First-principles data

hexagonal Ni₃N by AM05 => electronic DOS in a window of about ±0.2 eV centered on the Fermi energy 0.612 states/eV per atom